compound  symmetry  case  functional  remark  result
Sc4Pd2CuGa intermetallic  R-3m  neutral Pd_Sc (8-fold site), 32-atom cell, from the pure elements  PBEsol  -  defect formation energy 0.37 eV
Ge5Si2C  Cmm2  neutral C vacancy, 32-atom cell  optPBE-vdW  doubtful: a label or description may not fit the structure that was computed  N(E) within ~0.4 eV of EF 0.198 states/eV per atom
V4Cr2Mn3 intermetallic  P-3m1  (10-11)-oriented surface, 12.6 Å film  SOGGA  -  work function 3.87 eV
Sr2Ca2Mg  I4/mmm  (100) surface, 8.3 Å film  HSE06  -  calculated bandgap 0.00 eV